AlMe2Cl adsorbed on fluorinated β-Ga2O3(010), with 2.9 terminal F and 8.7 bridging F per nm², coverage 0.73 per nm², reacted: split into AlCH3 (on F and O), CH3 (on Ga) and Cl (on Ga), 1 Al-C and 1 Al-Cl bonds opened by r2SCAN+rVV10 (remark: not checked against measurements; counts from the monomer, though the vapour can be largely dimers; the surface is metastable, as it has a lower form; other products may be lower) => adsorption energy of the reacted state relative to the gas-phase molecule (negative if exothermic) -3.58 eV
SiH3(NMe2) adsorbed on bare monoclinic HfO2(001), coverage 0.95 per nm², reacted: split into SiC2H8N (on Hf and O) and H (on Hf), 1 Si-H bond opened by rev-vdW-DF2//r2SCAN+rVV10 (remark: not checked against measurements; the surface is metastable, as it has a lower form; other products may be lower) => adsorption energy of the reacted state relative to the gas-phase molecule (negative if exothermic) -2.50 eV